Calculated properties

- tetragonal Ir3RhAl4 (I4/mmm), Pb-on-Al substitution (Pb_Al), 1 out of 16: r2SCAN meta-GGA length of lattice vector a 4.182 Å, lattice constant c 12.57 Å, ⟨d⟩ from the doped site to its 8 NNs 2.734 Å, volume change per atom 2.830 %
- monoclinic CsMoO3 (P2_1/m), (001) slab, slab thickness = 14.2 Å: HSE06 hybrid DFT computed E_gap 3.01 eV
- MgAg2SiSe4 (I-42m): r2SCAN meta-GGA enthalpy of formation -0.60 eV/atom
- Zn2SSe (Pmc21): WC mean atomic volume 20.7 Å3/atom
- RuSbP (Pmn21), neutral Ru vacancy, 24-atom cell: HSE06 hybrid DFT computed HOMO-LUMO energy gap ΔEHL 0.185 eV
- Pd5Se8 (I-4m2): r2SCAN meta-GGA length of lattice vector a 7.418 Å, lattice constant c 10.49 Å
- TiMoCN (P63mc): DFT (PBEsol) length of lattice vector a 2.887 Å, lattice constant c 11.10 Å
- hexagonal Na2AuSn3 (P6_3/mmc), neutral antisite Au on the Na sublattice (Au_Na) (6-fold site), 24-atom supercell, referenced to the pure elements: PBEsol+D3 (remark: doubtful: it includes the strain energy of another functional's geometry) formation energy 1.38 eV
- tetragonal RaFAt (P4/nmm): HISS (remark: doubtful) orientationally averaged effective hole mass (harmonic average) 0.765 mₑ
- CaAgGe2 (Pnma), Hf substituting for Ca, 1 in 8: r2SCAN meta-GGA length of lattice vector a 6.891 Å, cell length b 4.345 Å, lattice constant c 11.11 Å, ⟨d⟩ from the doped site to its 14 NNs 3.256 Å, volume change per atom -2.623 %
- orthorhombic VNbO4 (Pbcn), (010) slab, slab thickness = 11.5 Å: DFT (PBEsol) (remark: doubtful: this method may have relaxed the cell to another structure than the given one) average DOS within approximately ±0.2 eV of the Fermi level 0.544 states/eV per atom
- monoclinic Ba2Sr8Mg (C2/m): r2SCAN meta-GGA mean atomic volume 54.1 Å3/atom